LAK on r2SCAN geometries gives an O atom (bonded to 2 In, 1 Ga and 1 Zn; 2.39 Å from the defect) at an O vacancy holding one H (charge +1; as H on metal; the missing O was bonded to 1 In and 2 Ga; nearest metals Ga at 1.8 Å, Ga at 2.0 Å, In at 2.5 Å, In at 3.2 Å and Zn at 3.2 Å) in amorphous InGaZnO4 (cooled at 270 K/ps) (remark: such values missed their lab check; a learned potential made the glass; includes a lasting rearrangement of the glass) a quadrupole coupling C_Q of ¹⁷O of 3.01 MHz.